Calculated properties

DFT-r2SCAN gives B on As's site in zinc-blende GaAs (F-43m) (charge -2) a nearest-neighbor B–Ga distance (4 Ga atoms) of 2.08 Å and a B–Ga bond-stretching stiffness for each of the 4 Ga atoms closest to B of 7.8 eV/Å².